Computed values

Formula, Space group, Case, Method, E_form [eV]
PtPd₂, P3̄m1, "neutral V_Pt, 24-atom cell, Pd-rich", PBE+D3(BJ)-ATM, 1.30